I-copper tungsten sulfide (space group I4̄2m) / DFT-LDA / calculated smallest direct gap: 1.706 eV